DFT results

Within PBEsol, a neutral Sc-on-Ga antisite (14-fold site) in ScCoGa3 (space group Pm-3m) (30-atom cell) is found to have a N(E) within ~0.4 eV of E_F of 0.579 states/eV per atom.
Within r2SCAN+D3(BJ), a (010)-oriented surface of gallium monoxide (GaO) (space group Immm, #71) (6.0 Å film) is found to have an electron affinity of 2.89 eV.
SrLiBiTe3 (space group P21/m, #11) was studied in PBEsol, where its enthalpy of formation equals -0.88 eV atom⁻¹.
Within rev-vdW-DF2, the neutral indium vacancy in AgCu3In (space group P-1, #2) (30-atom cell, from the pure elements) (remark: doubtful: it includes the strain energy of another functional's geometry) is found to have an E_f of 0.99 eV.